Computed values

- cubic dimanganese arsenide (Mn2As) (space group F-43m), (110) surface plane, film 7.7 angstroms in thickness: LDA (remark: doubtful) net moment 0.30 μB/atom
- tetragonal Al8RhY2 (space group P4/mmm), Zn incorporated on the Al sublattice (Zn_Al) (site 3 of 3), Zn doping level: 3.12%: r²SCAN density of states within about 0.4 eV of the Fermi level 0.276 states/eV per atom
- rhombohedral Al2Ti3Hf2C3 (space group R-3m), Sc incorporated on the Ti sublattice (Sc_Ti) (3-fold site), 1 of 12 replaced: r²SCAN lattice constant a 3.169 Å, lattice constant c 49.62 Å, mean distance from the doped site to its 3 nearest neighbours 2.272 Å, change in volume per atom 1.076 %
- trigonal Ir2Fe (space group P-3m1): HSE06 (remark: doubtful: it includes the strain energy of another functional's geometry) energy of formation -0.09 eV/atom
- tetragonal BiAu2Y2 (space group P4/mbm): rev-vdW-DF2 density of states within about 0.2 eV of the Fermi level 0.583 states/eV per atom
- orthorhombic gadolinium sesquitelluride (Gd2Te3) (space group Pnma), (100) surface plane, film 17.9 angstroms in thickness: HSE06 largest spin moment on one atom 7.087 μB
- tetragonal Co2SrSb2 (space group I4/mmm), (101) surface plane, film 4.0 angstroms in thickness: r²SCAN surface energy 0.66 J/m2
- Pb6S2SeTe3 (space group C2), neutral Se-on-S antisite (site 1 of 2), 36-atom cell: HSE06 calculated widest gap near the Fermi level 0.974 eV, calculated gap between filled and empty levels 0.974 eV